Computed values

HSE06 gives Os₂TiScBi₂KO₁₂ (P1) a calculated E_gap of 1.98 eV.
r²SCAN+rVV10 gives the zirconium platinum antimonide Zr₂PtSb₃ (P-4m2) a total magnetic moment per atom of 0.00 Bohr magnetons per atom.
r²SCAN+U gives the lithium copper manganese oxide LiCu₃Mn₅O₁₂ (I2₁2₁2₁) a density ρ of 5.15 g/cm³ and an energy above the convex hull of competing phases of 16 meV atom⁻¹.
r²SCAN+rVV10 predicts that the silver zinc indium selenide AgZn₂InSe₄ (I-42m) has a density ρ of 5.59 g/cm³, an energy above the convex hull of competing phases of 15 meV atom⁻¹ and an atomization energy per atom of 3.15 eV atom⁻¹.
r²SCAN+rVV10 predicts that the tin oxide Sn₃O₂ (P4/nmm) has a calculated E_gap of 0.00 eV.
r2SCAN gives CoZn (C2221) a largest local moment of 1.88 μB, a magnetization of 0.80 T, an unsigned degree of spin polarisation at E_F of 23 % and an E(lowest non-FM order) − E(FM) of 75 meV per magnetic atom.
HSE06 predicts that ZrNH (F-43m) has a calculated E_gap of 2.70 eV.
r2SCAN gives the lithium nickel nitride LiNiN (Pmc2₁) a largest local moment of 0.83 μB, a magnetization of 0.00 T and an E(lowest non-FM order) − E(FM) of -93 meV per magnetic atom.
r2SCAN gives intermetallic Ta₃V (Immm) a volume of 17.1 Å³/atom.
r2SCAN gives MnP-type IrSi (Pnma) a total magnetic moment per atom of 0.00 Bohr magnetons per atom.
r²SCAN+rVV10 gives Na2AuHgSbTe (P-6m2) a total magnetic moment per atom of 0.00 Bohr magnetons per atom.
r2SCAN predicts that intermetallic NbMoSn₂ (Cmmm) has a volume of 25.6 Å³/atom.
r²SCAN+rVV10 gives the tantalum selenide Ta₂Se₅ (P2₁/m) an E_f of -0.81 eV atom⁻¹.
r2SCAN gives Co4ZnAl3 (Im-3m) a B_0 of 197 GPa.
r2SCAN predicts that the (20-21) surface of Hf2Nb2Mn6GaAl (P-3m1) has a γ_surf of 2.19 J m-2.
r²SCAN+U predicts that Li₃Fe₂P₃O₁₂ (P2₁/c) has a calculated minimum vertical gap between the valence and conduction bands of 2.89 eV.